First-principles data

monoclinic ordered Cs0.4Rb0.6H [C2/m, monoclinic] by r2SCAN+rVV10 => computed Eg (direct) 2.99 eV